Computed values

r²SCAN run on copper (Fm-3m), W_Cu + B_i defect complex, 108-site supercell, pair separation 2.04 Å, 4 common host neighbors, B coordinated by 5 Cu finished: closest B-Cu contact = 1.91 Å